Calculated properties

Compound; Symmetry; Case; Theory; Result
tetragonal lanthanum iron aluminum oxide (La3FeAl2O9); P4/mmm; -; GGA-PBE; energy of formation -2.95 eV per atom
cubic intermetallic MnCrTi2; Fm-3m; -; MACE-MPA-0 (machine-learned potential); bulk modulus 147 GPa
monoclinic hafnium zirconium vanadium nitride (HfZr4VN6); Pm; -; MACE-MPA-0 (machine-learned potential); energy of formation -1.61 eV per atom
Se5S; P1; -2% uniaxial strain along [001]; r2SCAN+D3(BJ); mean transverse strain 0.797 %
rhombohedral cadmium zinc oxide (CdZnO2); R3m; -; GGA-PBE; lowest optical phonon at the zone centre (negative if imaginary) 62.95 cm⁻¹
Hf3Ta2WN6; P-6; +1.2% uniaxial strain along [1-100]; MACE-MPA-0 (machine-learned potential); "energy relative to the unstrained cell 0.887 meV/atom; uniaxial stress, positive in tension 2.031 GPa"
rock-salt SnSe; Fm-3m; +0.75% uniaxial strain along [001]; GGA-PBE; "energy relative to the unstrained cell 0.569 meV/atom; uniaxial stress, positive in tension 0.863 GPa"
tetragonal intermetallic Ti3Ta2Al11; P4mm; -; EAM (force field); lowest optical phonon at the zone centre (negative if imaginary) 42.79 cm⁻¹